Computed values

Within DFT (r2SCAN), Sr6AlRu2O12 (C2/m) is found to have an rms displacement u_rms of Sr along [100] at T = 298 K of 0.082 Å, a b-axis RMS displacement of Sr at 298 K of 0.083 Å, a Sr c-axis RMS displacement at 298 K of 0.069 Å, an rms displacement u_rms of Al along [100] at T = 298 K of 0.061 Å, a b-axis RMS displacement of Al at 298 K of 0.061 Å and an Al c-axis RMS displacement at 298 K of 0.067 Å.
AlIrY (#62) was studied in DFT (r2SCAN), where its rms displacement u_rms of Y along [100] at T = 298 K equals 0.081 Å, its b-axis RMS displacement of Y at 298 K equals 0.084 Å, its Y c-axis RMS displacement at 298 K equals 0.078 Å, its rms displacement u_rms of Ir along [100] at T = 298 K equals 0.078 Å, its b-axis RMS displacement of Ir at 298 K equals 0.081 Å and its Ir c-axis RMS displacement at 298 K equals 0.079 Å.
Within DFT (r2SCAN), LiHC2O2 (P-1) is found to have an rms displacement u_rms of C along [100] at T = 298 K of 0.128 Å, a b-axis RMS displacement of C at 298 K of 0.108 Å, a C c-axis RMS displacement at 298 K of 0.094 Å, an rms displacement u_rms of O along [100] at T = 298 K of 0.145 Å, a b-axis RMS displacement of O at 298 K of 0.116 Å and an O c-axis RMS displacement at 298 K of 0.111 Å.
Within r2SCAN+U, Cs2O9V4 (#84) is found to have a Cs c-axis RMS displacement at 298 K of 0.170 Å, an rms displacement of Cs perpendicular to c at 298 K of 0.141 Å, a V c-axis RMS displacement at 298 K of 0.111 Å, an rms displacement of V perpendicular to c at 298 K of 0.082 Å, an O c-axis RMS displacement at 298 K of 0.136 Å and an rms displacement of O perpendicular to c at 298 K of 0.118 Å.
BaLu2Te4 (#62) was studied in r2SCAN+rVV10, where its rms displacement u_rms of Ba along [100] at T = 298 K equals 0.111 Å, its b-axis RMS displacement of Ba at 298 K equals 0.098 Å, its Ba c-axis RMS displacement at 298 K equals 0.111 Å, its rms displacement u_rms of Lu along [100] at T = 298 K equals 0.103 Å, its b-axis RMS displacement of Lu at 298 K equals 0.097 Å and its Lu c-axis RMS displacement at 298 K equals 0.098 Å.
GdO5Ti2 (#55) was studied in r2SCAN+U, where its rms displacement u_rms of Gd along [100] at T = 298 K equals 0.075 Å, its b-axis RMS displacement of Gd at 298 K equals 0.063 Å, its Gd c-axis RMS displacement at 298 K equals 0.071 Å, its rms displacement u_rms of Ti along [100] at T = 298 K equals 0.065 Å, its b-axis RMS displacement of Ti at 298 K equals 0.063 Å and its Ti c-axis RMS displacement at 298 K equals 0.062 Å.
Gd3AuO6 (P-1) was studied in DFT (r2SCAN), where its rms displacement u_rms of O along [100] at T = 298 K equals 0.085 Å, its b-axis RMS displacement of O at 298 K equals 0.084 Å and its O c-axis RMS displacement at 298 K equals 0.097 Å.
Hf2NiRuSb2 (I-42d) was studied in DFT (r2SCAN), where its Sb c-axis RMS displacement at 298 K equals 0.063 Å and its rms displacement of Sb perpendicular to c at 298 K equals 0.063 Å.
RbSe2Tb (#166) was studied in r2SCAN+rVV10, where its Rb c-axis RMS displacement at 298 K equals 0.113 Å, its rms displacement of Rb perpendicular to c at 298 K equals 0.133 Å, its Tb c-axis RMS displacement at 298 K equals 0.100 Å, its rms displacement of Tb perpendicular to c at 298 K equals 0.089 Å, its Se c-axis RMS displacement at 298 K equals 0.096 Å and its rms displacement of Se perpendicular to c at 298 K equals 0.095 Å.
Within r2SCAN+U, CaF5Ti (#15) is found to have an rms displacement u_rms of F along [100] at T = 298 K of 0.148 Å, a b-axis RMS displacement of F at 298 K of 0.137 Å and a F c-axis RMS displacement at 298 K of 0.151 Å.
Li8GeO6 (P63cm) was studied in DFT (r2SCAN), where its Li c-axis RMS displacement at 298 K equals 0.102 Å, its rms displacement of Li perpendicular to c at 298 K equals 0.103 Å, its Ge c-axis RMS displacement at 298 K equals 0.064 Å, its rms displacement of Ge perpendicular to c at 298 K equals 0.065 Å, its O c-axis RMS displacement at 298 K equals 0.080 Å and its rms displacement of O perpendicular to c at 298 K equals 0.081 Å.
La3MgAlS7 (P63) was studied in DFT (r2SCAN), where its La c-axis RMS displacement at 298 K equals 0.101 Å, its rms displacement of La perpendicular to c at 298 K equals 0.088 Å, its Mg c-axis RMS displacement at 298 K equals 0.090 Å, its rms displacement of Mg perpendicular to c at 298 K equals 0.095 Å, its Al c-axis RMS displacement at 298 K equals 0.081 Å and its rms displacement of Al perpendicular to c at 298 K equals 0.095 Å.
AlGeO5Y (#55) was studied in DFT (r2SCAN), where its rms displacement u_rms of Y along [100] at T = 298 K equals 0.059 Å, its b-axis RMS displacement of Y at 298 K equals 0.055 Å, its Y c-axis RMS displacement at 298 K equals 0.060 Å, its rms displacement u_rms of Al along [100] at T = 298 K equals 0.061 Å, its b-axis RMS displacement of Al at 298 K equals 0.058 Å and its Al c-axis RMS displacement at 298 K equals 0.053 Å.
Within r2SCAN+rVV10, Cs2Se3Sn (#12) is found to have an rms displacement u_rms of Cs along [100] at T = 298 K of 0.208 Å, a b-axis RMS displacement of Cs at 298 K of 0.202 Å, a Cs c-axis RMS displacement at 298 K of 0.187 Å, an rms displacement u_rms of Sn along [100] at T = 298 K of 0.163 Å, a b-axis RMS displacement of Sn at 298 K of 0.156 Å and a Sn c-axis RMS displacement at 298 K of 0.144 Å.
CuInSe4Zn2 (#121) was studied in DFT (r2SCAN), where its Cu c-axis RMS displacement at 298 K equals 0.128 Å, its rms displacement of Cu perpendicular to c at 298 K equals 0.133 Å, its Zn c-axis RMS displacement at 298 K equals 0.116 Å, its rms displacement of Zn perpendicular to c at 298 K equals 0.116 Å, its In c-axis RMS displacement at 298 K equals 0.106 Å and its rms displacement of In perpendicular to c at 298 K equals 0.108 Å.
Within DFT (r2SCAN), PtScSi (#62) is found to have an rms displacement u_rms of Sc along [100] at T = 298 K of 0.074 Å, a b-axis RMS displacement of Sc at 298 K of 0.078 Å, a Sc c-axis RMS displacement at 298 K of 0.073 Å, an rms displacement u_rms of Pt along [100] at T = 298 K of 0.077 Å, a b-axis RMS displacement of Pt at 298 K of 0.066 Å and a Pt c-axis RMS displacement at 298 K of 0.065 Å.
Within DFT (r2SCAN), F8PbSr3 (#139) is found to have a Sr c-axis RMS displacement at 298 K of 0.086 Å, an rms displacement of Sr perpendicular to c at 298 K of 0.085 Å, a Pb c-axis RMS displacement at 298 K of 0.091 Å, an rms displacement of Pb perpendicular to c at 298 K of 0.089 Å, a F c-axis RMS displacement at 298 K of 0.107 Å and an rms displacement of F perpendicular to c at 298 K of 0.106 Å.
BiO12P4 (#15) was studied in DFT (r2SCAN), where its rms displacement u_rms of O along [100] at T = 298 K equals 0.105 Å, its b-axis RMS displacement of O at 298 K equals 0.103 Å and its O c-axis RMS displacement at 298 K equals 0.114 Å.
Within DFT (r2SCAN), P4V (#15) is found to have an rms displacement u_rms of V along [100] at T = 298 K of 0.062 Å, a b-axis RMS displacement of V at 298 K of 0.063 Å, a V c-axis RMS displacement at 298 K of 0.081 Å, an rms displacement u_rms of P along [100] at T = 298 K of 0.067 Å, a b-axis RMS displacement of P at 298 K of 0.073 Å and a P c-axis RMS displacement at 298 K of 0.078 Å.
columbite-type MgV2O6 (Pbcn) was studied in DFT (r2SCAN), where its rms displacement u_rms of O along [100] at T = 298 K equals 0.077 Å, its b-axis RMS displacement of O at 298 K equals 0.080 Å and its O c-axis RMS displacement at 298 K equals 0.075 Å.
AlCaHSi (#156) was studied in DFT (r2SCAN), where its Ca c-axis RMS displacement at 298 K equals 0.110 Å, its rms displacement of Ca perpendicular to c at 298 K equals 0.104 Å, its Al c-axis RMS displacement at 298 K equals 0.097 Å, its rms displacement of Al perpendicular to c at 298 K equals 0.084 Å, its Si c-axis RMS displacement at 298 K equals 0.117 Å and its rms displacement of Si perpendicular to c at 298 K equals 0.080 Å.
LiNbO3-type LiO3Os was studied in DFT (r2SCAN), where its Li c-axis RMS displacement at 298 K equals 0.144 Å, its rms displacement of Li perpendicular to c at 298 K equals 0.098 Å, its Os c-axis RMS displacement at 298 K equals 0.048 Å, its rms displacement of Os perpendicular to c at 298 K equals 0.047 Å, its O c-axis RMS displacement at 298 K equals 0.075 Å and its rms displacement of O perpendicular to c at 298 K equals 0.070 Å.
Within r2SCAN+U, CoMg14O16V (#47) is found to have an rms displacement u_rms of V along [100] at T = 298 K of 0.052 Å, a b-axis RMS displacement of V at 298 K of 0.054 Å, a V c-axis RMS displacement at 298 K of 0.054 Å, an rms displacement u_rms of O along [100] at T = 298 K of 0.063 Å, a b-axis RMS displacement of O at 298 K of 0.063 Å and an O c-axis RMS displacement at 298 K of 0.063 Å.
Na4O4Pb (#2) was studied in DFT (r2SCAN), where its rms displacement u_rms of Na along [100] at T = 298 K equals 0.118 Å, its b-axis RMS displacement of Na at 298 K equals 0.119 Å, its Na c-axis RMS displacement at 298 K equals 0.118 Å, its rms displacement u_rms of Pb along [100] at T = 298 K equals 0.089 Å, its b-axis RMS displacement of Pb at 298 K equals 0.089 Å and its Pb c-axis RMS displacement at 298 K equals 0.092 Å.
PtSe2O5 (C2/c) was studied in r2SCAN+rVV10, where its rms displacement u_rms of O along [100] at T = 298 K equals 0.110 Å, its b-axis RMS displacement of O at 298 K equals 0.119 Å and its O c-axis RMS displacement at 298 K equals 0.130 Å.
ordered Ba0.8Sr0.2O (#87) was studied in DFT (r2SCAN), where its Ba c-axis RMS displacement at 298 K equals 0.093 Å, its rms displacement of Ba perpendicular to c at 298 K equals 0.097 Å, its Sr c-axis RMS displacement at 298 K equals 0.110 Å, its rms displacement of Sr perpendicular to c at 298 K equals 0.087 Å, its O c-axis RMS displacement at 298 K equals 0.119 Å and its rms displacement of O perpendicular to c at 298 K equals 0.111 Å.
Within DFT (r2SCAN), CrS3Y (#62) is found to have an rms displacement u_rms of Y along [100] at T = 298 K of 0.076 Å, a b-axis RMS displacement of Y at 298 K of 0.099 Å, an Y c-axis RMS displacement at 298 K of 0.093 Å, an rms displacement u_rms of Cr along [100] at T = 298 K of 0.074 Å, a b-axis RMS displacement of Cr at 298 K of 0.075 Å and a Cr c-axis RMS displacement at 298 K of 0.077 Å.
Within r2SCAN+rVV10, Ba2Ca2Sb2O (I4/mmm) is found to have an O c-axis RMS displacement at 298 K of 0.122 Å and an rms displacement of O perpendicular to c at 298 K of 0.094 Å.
BaIrLa2O8 (#10) was studied in DFT (r2SCAN), where its rms displacement u_rms of Ir along [100] at T = 298 K equals 0.071 Å, its b-axis RMS displacement of Ir at 298 K equals 0.055 Å, its Ir c-axis RMS displacement at 298 K equals 0.066 Å, its rms displacement u_rms of O along [100] at T = 298 K equals 0.086 Å, its b-axis RMS displacement of O at 298 K equals 0.093 Å and its O c-axis RMS displacement at 298 K equals 0.088 Å.
Within DFT (r2SCAN), F8Sc2Sr (#12) is found to have an rms displacement u_rms of F along [100] at T = 298 K of 0.101 Å, a b-axis RMS displacement of F at 298 K of 0.092 Å and a F c-axis RMS displacement at 298 K of 0.099 Å.
Within r2SCAN+U, CoCrF6 (P-1) is found to have an rms displacement u_rms of F along [100] at T = 298 K of 0.100 Å, a b-axis RMS displacement of F at 298 K of 0.099 Å and a F c-axis RMS displacement at 298 K of 0.102 Å.
Cu2Y (#74) was studied in DFT (r2SCAN), where its rms displacement u_rms of Y along [100] at T = 298 K equals 0.105 Å, its b-axis RMS displacement of Y at 298 K equals 0.103 Å, its Y c-axis RMS displacement at 298 K equals 0.100 Å, its rms displacement u_rms of Cu along [100] at T = 298 K equals 0.096 Å, its b-axis RMS displacement of Cu at 298 K equals 0.127 Å and its Cu c-axis RMS displacement at 298 K equals 0.100 Å.